| Crystal | Space group | Functional | Remark | Formation energy [eV/atom] |
|---|---|---|---|---|
| MgGaAlSe2Te2 | P1 | r²SCAN | - | -0.84 |
| MgHfIrIn | F-43m, no. 216 | RPA@r2SCAN | - | -0.48 |
| SrCaPt2Ge2Si4 | Amm2, no. 38 | HSE | - | -0.66 |
| ZrNbTiN3 | P-3m1 | GGA-PBEsol | - | -1.64 |
| TiMoNiAl | F-43m | RPA@r2SCAN | - | -0.19 |
| VW2CN2 | Amm2, no. 38 | PET-OMAD-S (machine-learned potential) | - | -0.53 |
| BaMgO2 | P3_121, no. 152 | optPBE-vdW | - | -2.85 |
| ZnNiO2 | Pmmm | HSE | - | -1.44 |
| K2TlAsCl6 | R3, no. 146 | HSE | - | -1.33 |
| Tl2Cu6SeS3 | Cm, no. 8 | PET-OMat-S (machine-learned potential) | - | -0.22 |
| Sr2Ca4P3At3 | C2/m, no. 12 | r2SCAN+D3(BJ) | doubtful: it includes the strain energy of another functional's geometry | -1.66 |
| Sb2SiO5 | Cmc21 | MACE-MPA-0 (machine-learned potential) | - | -1.99 |
| SnPtS3Se | Cm | r2SCAN+D3(BJ) | - | -0.52 |
| BaMgHg2Al2 | P-3m1, no. 164 | r2SCAN+SOC | - | -0.36 |
| NaSbTe2 | R-3m, no. 166 | GGA-PBEsol | - | -0.43 |
| In2AlP2Sb | P3m1, no. 156 | DFT-LDA | doubtful: it includes the strain energy of another functional's geometry | -0.20 |